revPBE run on PtSSe in P-3m1, two-dimensional structure, thickness 1 layer (remark: doubtful) finished: E_vac − E_CBM = 4.69 eV
WC run on ferroelectric LiTaO3 in R3c, (11-20) surface, 7.7 Å film finished: E_vac − E_CBM = 3.88 eV
rSCAN run on naumannite (silver selenide), (100) facet, 9.0 Å thick film finished: E_vac − E_CBM = 4.21 eV
HSE06@PBE run on t-zirconia (100) surface, 3.6 Å thick film finished: E_vac − E_CBM = 1.89 eV; vs experiment: ZrO2 (phase not stated): electron affinity = 2.5 eV
DFT (LDA) run on tin platinum sulfide SnPtS4 in C2/m, two-dimensional structure, 3-layer slab finished: E_vac − E_CBM = 5.40 eV
DFT-PBE run on SiO2 (silica), slab cut parallel to the (010) plane, roughly 9 Å in thickness, outermost O sites occupied by S finished: E_vac − E_CBM = 5.04 eV
PW91 run on zinc-blende gallium antimonide (110) surface in F-43m, 13.2 Å thick film finished: E_vac − E_CBM = 3.94 eV; vs experiment: electron affinity = 4.06 eV (single crystal, (110) face, photoelectric threshold minus gap)
PBE+D4 run on ordered Ga0.5Al0.5N (11-20) surface in R3m, 9.4 Å thick film finished: E_vac − E_CBM = 3.58 eV
DFT-PBE run on Zn2STe in R3m, (11-20) surface, 4.0 Å film finished: E_vac − E_CBM = 2.60 eV
DFT-PBEsol run on Al2AsBi (11-20) surface in P3m1, 4.2 Å thick film finished: E_vac − E_CBM = 3.69 eV
DFT (LDA) run on CrPS4 (chromium thiophosphate) in C2/m, two-dimensional structure, thickness 1 layer finished: E_vac − E_CBM = 5.23 eV
rev-vdW-DF2 run on ordered Cd0.5Zn0.5S (11-20) surface in P3m1, 5.9 Å thick film finished: E_vac − E_CBM = 4.15 eV